Calculated properties

crystal  method  remark  segregation energy referenced to the identical defect in bulk NiAl (negative values favor segregation) [eV]
diffusion of the pair of substitutional Cu and a vacancy on Ni sites along the Σ3 (112)[1-10] symmetric tilt grain boundary in CsCl-type NiAl  RPBE  not checked against measurements; may depend on the cell's width  -0.15